Simulation summary

LDA (VWN) run on V4CN3 in Cmmm, #65 finished: computed E_gap = 0.00 eV
GGA-PBEsol run on Li2TaNbO6 in R-3, at 6 GPa finished: ΔV/V = -3.699 %